{"compound": "a-InGaZnO4 model prepared by cooling at 270 K/ps", "system": "Zn atom (bonded to 3 O and 1 H; to 4 O without the defect; 1.77 Å from the defect) at an O vacancy holding two H (charge +2; as one H on metal and a hydroxyl; the missing O was bonded to 2 Ga and 1 Zn; nearest metals Ga at 1.8 Å, Zn at 1.9 Å, Ga at 2.4 Å, In at 2.8 Å and Zn at 3.6 Å)", "method": "HSE06 on r²SCAN geometries", "remark": "such values missed their lab check; a learned potential made the glass; includes a lasting rearrangement of the glass", "quadrupole coupling C_Q of ⁶⁷Zn [MHz]": -26.4}